Compound; Space group; Functional; Static dielectric constant; experiment
YTiTaO6; P3; r2SCANh; 30; YTiTaO6 (Pbcn): static permittivity 22.1 (ceramic, microwave frequency)
Nb4Ga2O13; C2/m; r2SCAN meta-GGA; 20; -
Al3AuPd2Ti3Li2; Imm2; B3LYP; 31; -
TiMnGeO5; P-1; r2SCAN+U, with HSE06's ε∞; 68; -
LaHgGaTiO6; Pc; r2SCANh; 43; -
ordered W0.5Mo0.5S4; P1; r2SCAN+rVV10; 7; -
Au2AgNa3Se3; C2/m; r2SCANh; 8; -
AlIn2N3; Cmc2_1; r2SCANh; 10; -
Ga7ScP8; F-43m; r2SCANh; 11; -
BiNaSe2; R-3m; r2SCAN meta-GGA; 47; -
AlGa2As3; C2; HSEsol; 12; -
LiBa3Ta2O11B2F; Amm2; r2SCAN meta-GGA; 23; -
MgLa2O4; P4_2/ncm; r2SCAN meta-GGA; 28; -
PdLi2C6; R-3m; HSE06 hybrid DFT; 6; -
GaCd2CuTe4; I-42m; HSE06+D3; 10; -
AcZrNbO6; P21/c; PBE0; 36; -
chalcopyrite CdSiAs2; -; r2SCAN meta-GGA; 14; -
Hf2Ga3Lu4CsO15; P3; r2SCANh; 11; -
Cs2Hf3O8; P2_1/m; r2SCAN0; 9; -
LaO(O2); Cmcm; r2SCAN+rVV10, with PBEsol's ε∞; 21; -
TiGeO3; R-3; r2SCANh; 27; -
AsTeI; R3m; HSE06+D3; 38; -
Ba9La2Ti12O36; Cm; r2SCAN meta-GGA; 90; -
W2MgO7; P2_1/m; r2SCANh; 18; -